Fe<sub>2</sub>CoNi<sub>9</sub> (Cmmm)
functional: DFT-PBEsol
volume: 10.5 Å3/atom

indium monoselenide, isolated sheet, ε<sub>biax</sub> = +2% in plane
functional: DFT-PBE
E<sub>vac</sub> − E<sub>CBM</sub>: 4.78 eV

Cd<sub>3</sub>Sn<sub>5</sub>Se<sub>8</sub> (Fmm2)
functional: rev-vdW-DF2
E<sub>form</sub>: -0.27 eV atom⁻¹

CoNbO<sub>4</sub> (Cmmm)
functional: DFT-PBEsol
E<sub>form</sub>: -1.99 eV atom⁻¹